When FeSi-type RuSi [P213] is calculated with r2SCANh, the net magnetic moment μ is 0.0 μB per atom.
We ran r²SCAN on MgAl₂Ge₂ [P-3m1, #164] and found that its calculated energy band gap is 0.0 eV.
When ZnAl₄ (0001) [R-3m, #166] is calculated with r²SCAN, the surface energy is 0.8 J m⁻².
We ran r²SCAN on BaHgO₂ [R-3m, #166] and found that its ΔEf is -1.8 eV per atom.